Simulation summary

Crystal & Symmetry & System & Theory & Mean surface energy γ [J m-2] & Mean tensile surface stress averaged over in-plane directions [N/m] \\
\hline
BaCu₂SnSeS₃ & P1, No. 1 & (11̄0) facet, Cu termination above SeS and, on the other side, Cu termination above 2 S & r2SCAN+rVV10 & 0.42 & 0.6 \\